Relaxed structures from a DFT study of S on O's site next to a vacancy of O in HfO2 (P21/c)

They can include metastable forms and reference structures, such as a clean host or a free molecule. Learned potentials proposed many of the starting structures, and made any amorphous part.

A periodic cell (Hf48O94S, charge +4), relaxed in HSE06:
143
Lattice="-4.2489 10.3633 -5.2169 4.2489 10.3633 5.2169 11.0918 -5.1816 -5.2374" pbc="T T T"
Hf 7.254 5.352 -8.873
O 6.018 6.583 -7.885
O 6.606 3.839 -7.686
O 6.65 9.039 -7.75
O 8.519 6.029 -7.38
O 8.495 11.223 -7.064
O 8.453 0.881 -7.039
O 3.322 5.989 -7.012
Hf 5.091 10.159 -6.756
Hf 4.994 4.93 -6.665
Hf 7.288 2.38 -6.296
Hf 2.245 7.547 -6.337
Hf 7.294 7.572 -6.319
O 9.029 -1.703 -6.058
O 8.996 3.546 -6.105
O 3.944 8.618 -6.057
O 3.869 3.417 -5.991
O -1.142 8.591 -6.025
O 9.023 8.62 -6.049
O 10.833 1.26 -5.364
O 0.766 11.645 -5.363
O 10.846 -3.862 -5.305
O 5.726 1.257 -5.333
O 0.64 6.432 -5.331
O 5.744 6.418 -5.324
O 10.878 6.447 -5.319
O 5.731 11.604 -5.343
O 10.877 11.608 -5.345
O 6.185 3.902 -5.095
O 1.169 9.093 -5.135
O 6.247 9.068 -5.134
S -1.688 11.099 -4.686
O 8.117 6.787 -4.555
O 8.054 1.744 -4.449
O 2.945 6.882 -4.433
O 2.962 12.11 -4.39
O 8.024 12.053 -4.448
Hf 9.69 -2.311 -4.151
Hf 9.771 2.818 -4.16
Hf -0.364 7.838 -4.245
Hf 9.698 13.1 -4.169
Hf 4.632 2.76 -4.11
Hf 4.66 7.965 -4.144
Hf 9.757 7.994 -4.146
Hf 4.682 13.175 -4.136
Hf -0.296 13.259 -4.112
Hf 6.87 0.238 -3.732
Hf 11.988 0.209 -3.698
Hf 1.805 5.375 -3.698
Hf 6.874 5.371 -3.709
Hf 12.01 5.402 -3.691
Hf 1.783 10.611 -3.714
Hf 6.848 10.554 -3.696
Hf 11.965 10.59 -3.713
Hf 6.872 15.756 -3.728
O 8.589 -0.814 -3.445
O 3.469 4.272 -3.376
O 8.591 4.291 -3.419
O 8.554 9.445 -3.406
O 3.439 9.464 -3.432
O 3.5 14.702 -3.418
O 8.655 14.719 -3.447
O 5.289 1.303 -2.721
O 10.427 1.347 -2.75
O 0.234 6.504 -2.735
O 5.295 6.483 -2.725
O 10.441 6.53 -2.733
O 5.286 11.675 -2.724
O 10.397 11.701 -2.734
O 0.196 11.754 -2.699
O 5.311 16.882 -2.732
O 0.324 9.083 -2.626
O 5.823 -1.345 -2.526
O 5.785 3.83 -2.495
O 0.638 3.866 -2.52
O 10.915 3.858 -2.534
O 5.762 9.005 -2.524
O 10.904 9.053 -2.526
O 5.808 14.186 -2.515
O 0.717 14.25 -2.495
O 7.643 6.089 -1.854
O 7.624 0.875 -1.832
O 2.493 6.022 -1.791
O 12.761 6.07 -1.819
O 2.451 11.188 -1.8
O 7.601 11.233 -1.815
O 2.504 16.415 -1.756
Hf 4.185 10.131 -1.557
Hf 4.244 15.318 -1.557
Hf 4.368 -0.264 -1.498
Hf -0.946 5.019 -1.55
Hf 4.227 4.969 -1.524
Hf 9.351 4.981 -1.546
Hf 9.321 10.151 -1.536
Hf -0.89 15.322 -1.522
Hf -0.875 10.255 -1.415
O 2.461 0.77 -1.133
Hf 6.513 2.394 -1.114
Hf 11.537 2.372 -1.126
Hf 1.213 2.547 -1.123
Hf 1.3 7.544 -1.093
Hf 6.448 7.547 -1.109
Hf 11.538 7.574 -1.111
Hf 6.408 12.71 -1.083
Hf 1.358 12.765 -1.071
Hf 1.332 17.939 -1.083
O 13.268 3.433 -0.854
O 8.194 3.485 -0.797
O 2.998 8.627 -0.83
O 8.121 8.69 -0.765
O 3.083 13.797 -0.827
O 3.017 3.393 -0.748
O 4.877 6.448 -0.119
O 9.975 6.456 -0.123
O 4.843 11.593 -0.123
O 0.258 3.918 0.102
O 10.505 3.928 0.086
O 5.382 3.967 0.11
O 0.251 9.12 0.091
O 5.316 9.094 0.074
O 10.464 9.116 0.088
O 0.231 14.282 0.109
O 5.361 14.288 0.103
O 0.177 19.466 0.11
O 2.052 6.884 0.772
O 7.177 6.946 0.809
O 12.273 6.931 0.795
O 2.087 12.101 0.816
O 7.129 12.055 0.893
O 2.021 17.445 0.914
Hf 3.763 7.949 1.063
Hf 8.898 8.007 1.079
Hf 3.793 13.177 1.061
Hf 5.949 10.48 1.427
Hf 6.046 5.443 1.54
O 2.629 14.741 1.75
O 2.593 4.207 1.808
O 2.649 9.507 1.8
O 7.698 9.552 1.902
O 4.437 6.521 2.497
O 4.596 11.697 2.526
O 4.95 9.033 2.72
Hf 3.343 10.129 3.68

A periodic cell (Hf48O94S, charge +2), relaxed in HSE06:
143
Lattice="-4.2489 10.3633 -5.2169 4.2489 10.3633 5.2169 11.0918 -5.1816 -5.2374" pbc="T T T"
Hf 7.771 5.38 -8.968
O 6.162 6.492 -7.947
O 6.65 3.853 -7.739
O 6.65 9.02 -7.728
O 8.505 0.924 -7.108
O 3.366 6.022 -7.015
O 8.464 6.001 -7.038
O 8.455 11.209 -7.034
Hf 5.103 4.96 -6.75
Hf 5.084 10.145 -6.736
Hf 7.312 2.403 -6.343
Hf 2.221 7.501 -6.306
Hf 7.305 7.531 -6.335
O 9.032 8.603 -6.074
O 9.017 -1.708 -6.034
O 3.902 3.441 -6.012
O 9.04 3.462 -6.04
O 3.893 8.637 -6.021
O 5.759 1.269 -5.367
O 10.867 6.445 -5.357
O 10.837 11.597 -5.376
O 10.79 -3.927 -5.334
O 10.844 1.239 -5.338
O 0.595 6.446 -5.311
O 5.726 6.438 -5.335
O 0.718 11.638 -5.347
O 5.71 11.621 -5.328
O 0.941 9.059 -5.191
O 6.226 3.929 -5.129
O 6.213 9.103 -5.121
O 8.08 1.723 -4.463
O 2.905 6.912 -4.392
O 8.051 6.899 -4.44
O 2.953 12.115 -4.394
O 8.021 12.073 -4.438
Hf 4.657 2.814 -4.163
Hf 9.783 2.821 -4.151
Hf 9.765 7.994 -4.16
O -2.297 12.278 -4.245
Hf 9.755 -2.412 -4.124
Hf 4.657 7.981 -4.137
Hf -0.469 13.165 -4.131
Hf 4.67 13.183 -4.108
Hf 9.711 13.172 -4.13
Hf -0.406 7.924 -4.015
Hf 6.958 0.218 -3.777
Hf 11.964 0.214 -3.694
Hf 1.776 5.367 -3.677
Hf 6.88 5.4 -3.711
Hf 11.986 5.411 -3.727
Hf 1.774 10.604 -3.688
Hf 6.863 10.571 -3.704
Hf 12.002 10.594 -3.743
Hf 6.867 15.756 -3.703
O 8.631 -0.852 -3.438
O 3.493 4.324 -3.43
O 8.587 4.302 -3.42
O -1.615 9.455 -3.411
O 3.464 9.499 -3.436
O 8.59 9.494 -3.435
O 3.462 14.694 -3.393
O 8.567 14.665 -3.405
O 5.359 1.345 -2.769
O 10.43 11.702 -2.766
O 10.401 1.343 -2.723
O 0.204 6.522 -2.687
O 5.295 6.498 -2.721
O 10.421 6.539 -2.74
O 0.186 11.694 -2.745
O 5.306 11.696 -2.709
O 5.305 16.873 -2.722
O 5.918 -1.388 -2.554
O 5.794 3.84 -2.515
O 0.647 3.854 -2.469
O 10.905 3.863 -2.519
O 0.703 9.024 -2.502
O 5.771 9.021 -2.514
O 10.929 9.059 -2.542
O 0.68 14.206 -2.508
O 5.772 14.207 -2.475
O 7.587 0.851 -1.812
O 2.478 5.988 -1.756
O 7.625 6.06 -1.831
O 12.739 6.074 -1.833
O 2.497 11.242 -1.82
O 7.612 11.236 -1.803
O 2.534 16.576 -1.838
Hf 4.594 -0.134 -1.623
Hf 9.341 10.161 -1.556
Hf 4.228 4.95 -1.53
Hf -0.925 4.972 -1.515
Hf 9.352 4.986 -1.548
Hf -0.894 10.155 -1.522
Hf 4.218 10.154 -1.542
Hf -0.924 15.298 -1.55
Hf 4.2 15.35 -1.524
Hf 6.509 2.438 -1.078
Hf 11.528 2.371 -1.103
Hf 1.33 7.553 -1.062
Hf 6.45 7.55 -1.108
Hf 11.554 7.576 -1.115
Hf 6.431 12.729 -1.069
Hf 1.331 12.758 -1.083
Hf 1.144 17.889 -1.131
S 2.289 -0.084 -1.009
Hf 1.244 2.447 -0.987
O 3.09 3.283 -0.901
O 8.185 3.493 -0.787
O 13.238 3.456 -0.843
O 3.054 8.625 -0.831
O 8.158 8.661 -0.81
O 3.042 13.853 -0.79
O 4.87 6.446 -0.118
O 9.989 6.449 -0.132
O 4.871 11.606 -0.1
O 0.235 3.912 0.107
O 5.342 3.95 0.093
O 10.476 3.933 0.11
O 0.249 9.111 0.103
O 5.369 9.109 0.093
O 10.481 9.119 0.066
O 0.241 14.297 0.099
O 5.362 14.283 0.13
O 0.133 19.413 0.121
O 2.107 17.376 0.673
O 2.021 6.936 0.831
O 7.193 6.909 0.772
O 12.275 6.913 0.8
O 2.086 12.106 0.809
O 7.18 12.038 0.905
Hf 3.748 7.966 1.049
Hf 8.925 7.969 1.042
Hf 3.807 13.165 1.094
Hf 6.007 5.417 1.51
Hf 6.007 10.472 1.498
O 2.651 4.38 1.737
O 2.608 9.536 1.767
O 2.634 14.717 1.779
O 7.804 9.492 1.87
O 4.409 6.473 2.492
O 4.6 11.693 2.535
O 4.804 8.929 2.629
Hf 3.317 10.14 3.684

A periodic cell (Hf48O94S, charge +3, net moment 1 μB), relaxed in HSE06:
143
Lattice="-4.2489 10.3633 -5.2169 4.2489 10.3633 5.2169 11.0918 -5.1816 -5.2374" pbc="T T T"
Hf 7.578 5.089 -8.954
O 6.31 6.45 -7.861
O 6.642 3.808 -7.715
O 6.634 9.055 -7.737
O 8.49 0.896 -7.051
O 8.481 11.262 -7.074
O 3.387 6.072 -7.038
Hf 5.055 10.171 -6.766
Hf 5.047 4.962 -6.713
Hf 7.295 2.347 -6.289
Hf 2.193 7.572 -6.325
Hf 7.206 7.697 -6.225
O 9.075 -1.735 -6.012
O 3.887 3.47 -6
O 8.959 3.595 -6.011
O -1.237 8.68 -5.985
O 3.91 8.652 -6.018
O 8.939 8.782 -5.942
O 10.853 1.249 -5.355
O 10.85 6.409 -5.39
O 10.846 11.594 -5.353
O 5.739 1.249 -5.334
O 0.622 6.458 -5.345
O 5.712 6.461 -5.305
O 5.716 11.61 -5.343
O 0.609 11.67 -5.321
O 6.204 3.925 -5.118
O 1.094 9.123 -5.117
O 6.203 9.097 -5.104
O 8.15 6.731 -4.652
O 8.069 1.701 -4.453
O 8.022 12.024 -4.463
O 2.919 6.9 -4.415
O 2.932 12.096 -4.44
Hf -0.465 7.957 -4.159
Hf 9.765 7.986 -4.159
Hf 9.679 13.08 -4.169
Hf 9.795 -2.374 -4.134
Hf 4.64 2.793 -4.129
Hf 9.757 2.814 -4.139
Hf 4.615 7.968 -4.115
Hf 4.663 13.179 -4.144
Hf -0.264 13.306 -4.132
Hf 6.867 0.205 -3.715
Hf 12.008 0.235 -3.726
Hf 1.758 5.395 -3.716
Hf 6.878 5.383 -3.713
Hf 11.991 5.4 -3.71
Hf 1.802 10.576 -3.739
Hf 6.848 10.566 -3.671
Hf 11.977 10.565 -3.717
Hf 6.892 15.756 -3.717
O 8.587 -0.896 -3.431
O 3.447 4.27 -3.371
O 8.562 4.268 -3.386
O 8.524 9.391 -3.363
O 3.475 9.503 -3.424
O 3.492 14.674 -3.411
O 8.623 14.661 -3.408
O -1.702 9.447 -3.345
S -2.137 12.12 -2.83
O 5.305 1.33 -2.725
O 10.41 1.347 -2.746
O 0.201 6.504 -2.734
O 5.293 6.489 -2.714
O 10.44 6.517 -2.75
O 0.199 11.685 -2.738
O 5.295 11.694 -2.722
O 10.407 11.677 -2.738
O 5.336 16.88 -2.737
O 5.79 -1.322 -2.505
O 5.783 3.849 -2.51
O 0.66 3.856 -2.529
O 10.895 3.862 -2.53
O 0.676 9.01 -2.505
O 5.76 9.021 -2.499
O 10.902 9.028 -2.514
O 0.719 14.224 -2.5
O 5.812 14.207 -2.512
O 7.664 6.136 -1.894
O 7.619 0.887 -1.844
O 2.498 6.01 -1.8
O 12.762 6.072 -1.842
O 2.465 11.224 -1.825
O 7.63 11.257 -1.837
O 2.551 16.446 -1.827
O 2.477 0.892 -1.724
Hf 4.21 -0.195 -1.519
Hf -0.911 4.988 -1.53
Hf 4.225 4.973 -1.535
Hf 9.338 4.984 -1.542
Hf -0.758 10.05 -1.496
Hf 9.327 10.129 -1.534
Hf 4.209 10.158 -1.518
Hf 4.252 15.332 -1.542
Hf -0.91 15.357 -1.53
Hf 1.277 2.449 -1.203
Hf 6.468 2.386 -1.122
Hf 11.516 2.374 -1.126
Hf 1.361 7.521 -1.087
Hf 6.447 7.572 -1.094
Hf 11.575 7.56 -1.101
Hf 6.432 12.731 -1.087
Hf 1.351 12.754 -1.066
Hf 1.337 17.898 -1.104
O 8.158 3.491 -0.806
O 13.228 3.462 -0.823
O 3.051 8.637 -0.819
O 8.139 8.686 -0.76
O 3.047 13.841 -0.807
O 3.02 3.389 -0.696
O 4.884 6.457 -0.117
O 10.028 6.451 -0.124
O 4.86 11.626 -0.115
O -0.007 1.224 -0.048
O 0.299 3.888 0.119
O 10.476 3.923 0.094
O 5.419 3.986 0.08
O 0.256 9.081 0.097
O 5.355 9.122 0.114
O 10.49 9.097 0.097
O 0.227 14.257 0.109
O 5.355 14.298 0.099
O 0.169 19.373 0.063
O 2.071 6.923 0.791
O 7.223 6.9 0.768
O 12.385 6.85 0.771
O 2.066 12.083 0.79
O 7.174 12.069 0.81
O 2.067 17.248 0.785
Hf 3.803 7.985 1.076
Hf 8.918 8.005 1.084
Hf 3.776 13.176 1.059
Hf 6.065 5.452 1.525
Hf 6.004 10.567 1.532
O 2.701 4.417 1.751
O 2.614 9.489 1.81
O 7.712 9.489 1.844
O 2.598 14.667 1.816
O 4.473 6.532 2.498
O 4.428 11.713 2.49
O 4.921 9.039 2.721
Hf 3.339 10.123 3.666

A periodic cell (Hf48O94S, charge +1, net moment 1 μB), relaxed in HSE06:
143
Lattice="-4.2489 10.3633 -5.2169 4.2489 10.3633 5.2169 11.0918 -5.1816 -5.2374" pbc="T T T"
Hf 7.61 5.254 -8.97
O 6.165 6.477 -7.9
O 6.671 3.865 -7.743
S 8.937 6.866 -7.695
O 6.601 9.077 -7.722
O 8.499 0.9 -7.06
O 8.489 11.293 -7.099
O 3.366 6.058 -7.035
Hf 5.039 10.19 -6.758
Hf 5.058 4.973 -6.738
Hf 7.316 2.377 -6.319
Hf 2.188 7.567 -6.32
Hf 7.171 7.701 -6.232
O 9.041 -1.721 -6.018
O 3.897 3.468 -6.014
O 8.987 3.595 -6.04
O -1.211 8.64 -6.023
O 3.902 8.656 -6.021
O 8.875 8.885 -5.863
O 10.851 1.259 -5.364
O 10.881 6.422 -5.39
O 0.627 11.63 -5.352
O 5.736 11.633 -5.355
O 10.847 11.599 -5.359
O 10.983 -3.944 -5.301
O 5.753 1.267 -5.346
O 0.624 6.44 -5.347
O 5.705 6.456 -5.313
O 6.215 3.936 -5.129
O 1.105 9.105 -5.123
O 6.168 9.133 -5.082
O 8.106 6.798 -4.582
O 8.073 1.719 -4.471
O 8.053 12.037 -4.463
O 2.983 12.059 -4.47
O 2.92 6.901 -4.417
Hf 9.769 2.831 -4.162
Hf -0.466 7.969 -4.159
Hf 9.759 8.007 -4.163
Hf 9.725 13.122 -4.173
Hf 9.768 -2.363 -4.129
Hf 4.648 2.806 -4.14
Hf 4.626 7.967 -4.106
Hf -0.439 13.159 -4.107
Hf 4.669 13.177 -4.149
Hf 6.863 0.227 -3.725
Hf 11.988 0.234 -3.726
Hf 1.759 5.39 -3.709
Hf 6.877 5.395 -3.711
Hf 11.993 5.408 -3.726
Hf 1.839 10.57 -3.742
Hf 6.876 10.576 -3.678
Hf 11.982 10.567 -3.723
Hf 6.883 15.758 -3.715
O 8.569 -0.877 -3.43
O 3.467 4.291 -3.395
O 8.57 4.283 -3.402
O -1.675 9.461 -3.406
O 3.508 9.473 -3.393
O 3.47 14.645 -3.403
O 8.599 14.65 -3.412
O 8.541 9.412 -3.33
O 10.4 1.36 -2.753
O 10.435 6.522 -2.755
O 0.406 11.658 -2.777
O 5.299 1.337 -2.74
O 0.198 6.504 -2.736
O 5.303 6.496 -2.714
O 5.326 11.693 -2.73
O 10.423 11.703 -2.741
O 5.319 16.875 -2.739
O 5.79 -1.327 -2.51
O 0.67 3.854 -2.509
O 5.788 3.854 -2.504
O 10.9 3.866 -2.532
O 0.699 9 -2.52
O 5.804 9.013 -2.488
O 10.905 9.038 -2.511
O 0.652 14.201 -2.483
O 5.8 14.209 -2.512
O 7.608 0.907 -1.856
O 7.658 6.113 -1.876
O 2.485 0.865 -1.775
O 2.503 6.018 -1.804
O 12.756 6.073 -1.842
O 2.58 11.232 -1.806
O 7.64 11.259 -1.821
O 2.518 16.409 -1.823
Hf -0.761 10.098 -1.566
Hf 4.219 -0.211 -1.524
Hf 4.218 4.947 -1.513
Hf -0.897 4.972 -1.528
Hf 9.339 4.977 -1.545
Hf 4.249 10.138 -1.509
Hf 9.333 10.133 -1.52
Hf -0.923 15.332 -1.526
Hf 4.235 15.325 -1.539
Hf 1.321 2.404 -1.148
Hf 6.436 2.393 -1.1
Hf 11.535 2.379 -1.129
Hf 1.357 7.531 -1.094
Hf 6.448 7.551 -1.084
Hf 11.566 7.558 -1.107
Hf 1.369 12.722 -1.11
Hf 6.442 12.737 -1.088
Hf 1.332 17.895 -1.108
O 3.045 3.406 -0.768
O 8.146 3.503 -0.8
O 13.241 3.477 -0.818
O 3.064 8.625 -0.812
O 8.143 8.668 -0.763
O 3.055 13.835 -0.799
O 4.881 6.427 -0.115
O 10.01 6.447 -0.132
O 4.891 11.616 -0.107
O 0.26 3.903 0.122
O 5.356 3.916 0.122
O 10.475 3.93 0.092
O 0.266 9.094 0.091
O 5.364 9.098 0.123
O 10.476 9.104 0.099
O 0.228 14.258 0.111
O 5.361 14.288 0.104
O 0.207 19.408 0.065
O 2.072 6.905 0.781
O 7.204 6.868 0.785
O 12.341 6.872 0.773
O 2.088 12.072 0.787
O 7.191 12.073 0.805
O 2.072 17.242 0.778
Hf 3.795 7.977 1.079
Hf 8.902 7.99 1.083
Hf 3.786 13.169 1.073
Hf 6.012 5.388 1.523
Hf 6.011 10.57 1.525
O 2.626 4.356 1.765
O 2.61 9.48 1.808
O 7.719 9.485 1.82
O 2.602 14.66 1.816
O 4.455 6.518 2.491
O 4.431 11.697 2.493
O 4.921 9.027 2.713
Hf 3.35 10.131 3.666

A periodic cell (Hf48O94S), relaxed in HSE06:
143
Lattice="-4.2489 10.3633 -5.2169 4.2489 10.3633 5.2169 11.0918 -5.1816 -5.2374" pbc="T T T"
Hf 7.763 5.423 -8.982
O 6.157 6.507 -7.942
O 6.663 3.852 -7.746
O 6.652 9.031 -7.721
O 8.457 0.89 -7.065
O 3.375 6.01 -7.026
O 8.456 5.993 -7.027
O 8.475 11.231 -7.024
Hf 5.106 4.951 -6.755
Hf 5.084 10.142 -6.741
Hf 7.294 2.396 -6.33
Hf 2.216 7.491 -6.309
Hf 7.318 7.542 -6.336
O 9.035 3.446 -6.064
O 9.041 8.624 -6.073
O 9.017 -1.709 -6.041
O 3.914 3.434 -6.014
O 3.924 8.613 -6.038
O 10.838 1.277 -5.352
O 10.85 6.436 -5.357
O 10.884 11.628 -5.366
O 10.759 -3.878 -5.326
O 5.74 1.259 -5.348
O 0.655 6.391 -5.318
O 5.744 6.429 -5.34
O 0.671 11.598 -5.318
O 5.735 11.617 -5.336
O 6.223 3.919 -5.121
O 1.151 9.082 -5.106
O 6.227 9.104 -5.116
O 8.054 1.729 -4.44
O 2.948 6.888 -4.406
O 8.048 6.907 -4.432
O 2.949 12.093 -4.407
O 8.046 12.081 -4.432
Hf 9.773 2.813 -4.158
Hf -0.444 7.978 -4.154
Hf 9.769 7.988 -4.162
O -2.341 12.337 -4.198
Hf 9.764 13.175 -4.159
Hf 9.74 -2.386 -4.118
Hf 4.65 2.788 -4.132
Hf 4.664 7.98 -4.144
Hf -0.494 13.17 -4.119
Hf 4.663 13.163 -4.133
Hf 6.898 0.22 -3.733
Hf 11.981 0.239 -3.69
Hf 1.759 5.388 -3.688
Hf 6.875 5.395 -3.713
Hf 11.992 5.398 -3.713
Hf 1.772 10.588 -3.681
Hf 6.876 10.574 -3.706
Hf 11.977 10.596 -3.739
Hf 6.875 15.745 -3.71
O -1.596 9.533 -3.484
O 8.609 -0.84 -3.43
O 3.478 4.303 -3.414
O 8.594 4.315 -3.437
O 3.492 9.499 -3.43
O 8.596 9.493 -3.433
O 3.482 14.671 -3.421
O 8.59 14.664 -3.42
O 5.32 1.302 -2.726
O 10.415 1.348 -2.728
O 0.194 6.521 -2.721
O 5.304 6.498 -2.728
O 10.42 6.524 -2.741
O 0.183 11.7 -2.725
O 5.311 11.687 -2.724
O 10.409 11.702 -2.75
O 5.312 16.834 -2.731
O 5.899 -1.413 -2.546
O 5.787 3.827 -2.511
O 0.635 3.888 -2.487
O 10.902 3.855 -2.518
O 0.692 9.039 -2.503
O 5.793 9.014 -2.508
O 10.91 9.037 -2.529
O 0.673 14.194 -2.509
O 5.792 14.186 -2.494
O 7.602 0.851 -1.804
O 2.492 6.029 -1.784
O 7.616 6.042 -1.821
O 12.736 6.054 -1.821
O 2.503 11.23 -1.804
O 7.609 11.217 -1.796
O 2.501 16.406 -1.807
Hf 4.463 -0.321 -1.501
Hf -0.94 5.013 -1.53
Hf 4.218 4.952 -1.532
Hf 9.339 4.968 -1.543
Hf -0.894 10.149 -1.538
Hf 4.225 10.14 -1.537
Hf 9.338 10.142 -1.539
Hf -0.881 15.345 -1.537
Hf 4.222 15.316 -1.531
S 2.218 0.339 -1.187
Hf 6.454 2.379 -1.082
Hf 11.553 2.384 -1.097
Hf 6.447 7.545 -1.099
Hf 1.32 7.566 -1.095
Hf 11.556 7.562 -1.108
Hf 1.322 12.74 -1.089
Hf 6.438 12.726 -1.073
Hf 1.367 17.932 -1.098
Hf 1.197 2.539 -1.005
O 3.035 3.398 -0.836
O 8.168 3.459 -0.815
O 13.262 3.475 -0.834
O 3.056 8.628 -0.824
O 8.164 8.631 -0.811
O 3.05 13.811 -0.815
O 4.873 6.432 -0.126
O 9.986 6.433 -0.132
O 4.872 11.598 -0.116
O 5.337 3.922 0.094
O 10.472 3.922 0.1
O 0.19 3.982 0.132
O 0.241 9.116 0.104
O 5.368 9.095 0.094
O 10.469 9.112 0.084
O 0.243 14.295 0.1
O 5.36 14.261 0.122
O 0.204 19.455 0.107
O 2.029 6.94 0.817
O 7.178 6.9 0.8
O 12.266 6.922 0.81
O 2.059 12.101 0.806
O 2.076 17.318 0.783
O 7.166 12.064 0.877
Hf 3.774 7.961 1.071
Hf 8.905 7.967 1.081
Hf 3.78 13.171 1.083
Hf 6.004 5.384 1.511
Hf 6.001 10.508 1.497
O 2.659 4.408 1.763
O 2.622 9.519 1.784
O 7.784 9.514 1.816
O 2.608 14.705 1.782
O 4.447 6.483 2.479
O 4.471 11.731 2.486
O 4.866 8.94 2.646
Hf 3.379 10.156 3.683

A periodic cell (Hf48O94S), relaxed in HSE06:
143
Lattice="-4.2489 10.3633 -5.2169 4.2489 10.3633 5.2169 11.0918 -5.1816 -5.2374" pbc="T T T"
Hf 7.761 5.425 -8.982
O 6.154 6.509 -7.942
O 6.661 3.854 -7.746
O 6.649 9.033 -7.721
O 8.455 0.893 -7.065
O 3.372 6.012 -7.026
O 8.454 5.996 -7.027
O 8.473 11.233 -7.024
Hf 5.103 4.953 -6.755
Hf 5.082 10.144 -6.741
Hf 7.292 2.398 -6.33
Hf 2.214 7.493 -6.309
Hf 7.316 7.544 -6.336
O 9.033 3.448 -6.064
O 9.039 8.626 -6.073
O 9.015 -1.707 -6.041
O 3.912 3.436 -6.014
O 3.922 8.616 -6.038
O 10.836 1.279 -5.352
O 10.848 6.438 -5.357
O 10.881 11.63 -5.366
O 10.756 -3.876 -5.326
O 5.737 1.261 -5.348
O 0.653 6.394 -5.318
O 5.742 6.431 -5.34
O 0.668 11.6 -5.318
O 5.733 11.619 -5.336
O 6.221 3.921 -5.121
O 1.149 9.084 -5.106
O 6.225 9.106 -5.116
O 8.051 1.731 -4.441
O 2.945 6.891 -4.406
O 8.046 6.909 -4.432
O 2.947 12.095 -4.407
O 8.044 12.083 -4.432
Hf 9.771 2.816 -4.158
Hf -0.446 7.98 -4.154
Hf 9.767 7.99 -4.162
O -2.343 12.339 -4.198
Hf 9.762 13.178 -4.159
Hf 9.738 -2.384 -4.118
Hf 4.648 2.791 -4.132
Hf 4.662 7.982 -4.144
Hf -0.496 13.173 -4.119
Hf 4.66 13.166 -4.133
Hf 6.896 0.222 -3.732
Hf 11.979 0.241 -3.69
Hf 1.757 5.39 -3.688
Hf 6.873 5.398 -3.714
Hf 11.99 5.4 -3.713
Hf 1.77 10.59 -3.681
Hf 6.874 10.576 -3.705
Hf 11.975 10.598 -3.739
Hf 6.873 15.747 -3.711
O -1.598 9.536 -3.484
O 8.606 -0.838 -3.43
O 3.476 4.306 -3.415
O 8.592 4.317 -3.437
O 3.49 9.501 -3.43
O 8.594 9.495 -3.432
O 3.48 14.674 -3.421
O 8.588 14.666 -3.42
O 5.318 1.304 -2.726
O 10.412 1.351 -2.728
O 0.192 6.523 -2.721
O 5.302 6.501 -2.728
O 10.418 6.527 -2.741
O 0.181 11.702 -2.725
O 5.309 11.689 -2.723
O 10.407 11.704 -2.75
O 5.31 16.836 -2.731
O 5.896 -1.411 -2.546
O 5.785 3.83 -2.511
O 0.633 3.891 -2.487
O 10.9 3.857 -2.518
O 0.69 9.042 -2.503
O 5.791 9.016 -2.508
O 10.908 9.039 -2.529
O 0.671 14.196 -2.509
O 5.79 14.188 -2.494
O 7.6 0.853 -1.804
O 2.489 6.031 -1.784
O 7.614 6.044 -1.822
O 12.734 6.056 -1.821
O 2.501 11.232 -1.804
O 7.607 11.219 -1.796
O 2.499 16.408 -1.807
Hf 4.461 -0.318 -1.501
Hf -0.942 5.015 -1.53
Hf 4.216 4.954 -1.532
Hf 9.336 4.97 -1.543
Hf 4.223 10.143 -1.537
Hf 9.336 10.144 -1.539
Hf -0.896 10.151 -1.537
Hf -0.883 15.347 -1.537
Hf 4.22 15.319 -1.531
S 2.215 0.341 -1.187
Hf 6.452 2.382 -1.082
Hf 11.551 2.386 -1.097
Hf 6.445 7.547 -1.099
Hf 1.318 7.569 -1.095
Hf 11.554 7.564 -1.108
Hf 1.32 12.742 -1.089
Hf 6.435 12.728 -1.073
Hf 1.365 17.935 -1.098
Hf 1.195 2.542 -1.005
O 3.033 3.4 -0.836
O 8.166 3.462 -0.815
O 13.26 3.477 -0.834
O 3.053 8.63 -0.824
O 8.161 8.633 -0.811
O 3.047 13.814 -0.815
O 4.871 6.435 -0.126
O 9.984 6.435 -0.132
O 4.87 11.601 -0.116
O 5.335 3.925 0.094
O 10.47 3.925 0.1
O 0.188 3.985 0.132
O 0.239 9.118 0.104
O 5.366 9.098 0.094
O 10.467 9.114 0.084
O 0.241 14.297 0.1
O 5.358 14.264 0.122
O 0.202 19.457 0.108
O 2.027 6.943 0.817
O 7.176 6.903 0.8
O 12.263 6.924 0.81
O 2.056 12.104 0.806
O 2.074 17.32 0.783
O 7.164 12.066 0.878
Hf 3.772 7.964 1.071
Hf 8.902 7.97 1.081
Hf 3.778 13.173 1.083
Hf 6.001 5.387 1.511
Hf 5.998 10.511 1.497
O 2.657 4.41 1.763
O 2.62 9.521 1.784
O 7.781 9.516 1.816
O 2.606 14.707 1.782
O 4.445 6.485 2.479
O 4.469 11.733 2.486
O 4.864 8.942 2.647
Hf 3.377 10.159 3.684
